Computed values

[r²SCAN+rVV10] α-cristobalite SiO2(101) surface with 4.9 single silanol groups per nm², gain peak (mostly the O-H stretch of weakly hydrogen-bonded OH bonded to Si; the higher in wavenumber of 2 such) in the infrared difference spectrum (after less before, reacting groups only, field normal to the surface, 20 cm-1 line width) of the step O-H* + HfBr4 → O-HfBr3* + HBr, supercell cross-section 1.6 nm² (remark: not checked against measurements; the product may have lower forms): infrared intensity gained (per cell, as that of one line of the same height) = 90 km/mol
[r²SCAN-D4//ωB97X-D3(BJ)] reaction SiCl(OSiH3)(g) → Si(OSiH3)(g) + Cl(g) (remark: not checked against measurements): bond dissociation energy at 0 K = 4.64 eV